First-principles data

Within TM, orthorhombic Mg₂TiSiN₄ in Pmc2₁ is found to have a ΔE vs. Pmn21 order of -14.68 meV per atom.

monoclinic Zn₄SSe₃ in Pc was studied in Stillinger-Weber (force field), where its ΔE vs. Pmn21 order equals 1.485 meV per atom.